crystal	symmetry	system	method	remark	result
ordered Y₂Si₀.₅Ge₀.₅S (100) surface	I4̄m2, no. 119	film 5.6 angstroms in thickness	r2SCAN meta-GGA	-	work function 3.54 eV
Pt₄Si	P4/nmm, no. 129	neutral interstitial H atom, Si-rich case, periodic cell with 40 atoms	PET-OMat-S (machine-learned potential)	-	formation energy 0.32 eV
Ni₃Si₄	R3̄m, no. 166	-	TM	-	density of states within about 0.4 eV of the Fermi level 0.316 states/eV per atom
ordered Sc₄Sn₀.₅Ge₁.₅N	Amm2, no. 38	-	PET-MAD-S 1.6 (machine-learned potential)	-	volume 18.7 Å³/atom
VAu₃ (101) surface	P4/nmm, no. 129	film 9.1 angstroms in thickness	r2SCAN meta-GGA	-	work function 4.77 eV
EuFe2P2	I4/mmm	(101) surface, 3.5 Å film	GGA-PBEsol	-	mean distance to the nearest neighbour 2.323 Å; distance between the film's outermost nuclei 2.624 Å; shortest distance between two atoms 2.176 Å
PtNi2CuAl4	Pmmm	neutral Al-on-Cu antisite, 32-atom cell, from the pure elements	AM05	doubtful: it includes the strain energy of another functional's geometry	formation energy 0.81 eV
BaPbSrCaTe4	P2/m	-	TM	-	hole mass (harmonic mean over directions) 0.562 m_e; energy of mixing from Ba2SrCaTe4 and Pb2SrCaTe4 in the P2/m structure 22.61 meV/atom